r²SCAN gives AgNi₂S₃ [P3̄m1] a L* value of 75, an a* value of 4, a yellowness (b*) of -1 and a C* value in CIELAB color space of 4.
r²SCAN gives Ce₃Ru₄Sn₁₃ [Pm3̄n] a maximum spin moment within an atomic sphere of 0.94 μB and an energy of the lowest competing magnetic order relative to the lowest altermagnetic order of -19 meV per magnetic atom.
r²SCAN predicts that K₃CdH₅ [I4/mcm] has an EFG V_zz (Cd) of -3.02 ×10²¹ V/m² and an EFG asymmetry parameter η at the Cd site of 0.00.
r2SCAN+rVV10 gives HfSbS₄ [C2/m] (remark: metallic, and in good metals electrons carry most of the heat) a B/G of 1.57, a longitudinal elastic wave velocity (v_l) of 3.59 km s⁻¹, a S-wave velocity V_S of 2.11 km s⁻¹, a mean sound velocity v_m of 2.34 km s⁻¹, a Debye temp. of 244 K and a minimum lattice contribution to the thermal conductivity of 0.53 W/m-K.